DFT results

compound, symmetry, functional, E − E(P-6m2) [meV atom⁻¹]
CoPd, "Pm-3m, no. 221", SevenNet-0 (machine-learned potential), 88.57